Li2TiGeO5 in P4/nmm (at 15 GPa) was studied in PBEsol, where its (V − V0)/V0 equals -11.24 %.